Ag3PO4 (No. 164), +1% uniaxial deformation along [11-20] by PET-OMAD-S (machine-learned potential) -> lowest ω_opt(Γ) (< 0 if imaginary) 49.10 1/cm
AgPt2Cu (No. 47) by EAM (force field) -> lowest ω_opt(Γ) (< 0 if imaginary) 71.01 1/cm
K3H2F (No. 71), external pressure of 1.5 GPa by PBEsol -> lowest ω_opt(Γ) (< 0 if imaginary) 103.7 1/cm
Cd2Zn2TeS3 (Cm) by SevenNet-0 (machine-learned potential) -> lowest ω_opt(Γ) (< 0 if imaginary) 38.89 1/cm
CsCoS2 (No. 71), -3.6% uniaxial deformation along [001] by r2SCAN -> lowest ω_opt(Γ) (< 0 if imaginary) 19.41 1/cm
In2AlGaS4 (P1) by PBEsol -> lowest ω_opt(Γ) (< 0 if imaginary) 12.72 1/cm
ZrMo2NbN4 (No. 123) by SevenNet-0 (machine-learned potential) -> lowest ω_opt(Γ) (< 0 if imaginary) -225.5 1/cm
Mn2Fe2PdCo (No. 10) by MACE-MPA-0 (machine-learned potential) -> lowest ω_opt(Γ) (< 0 if imaginary) 82.72 1/cm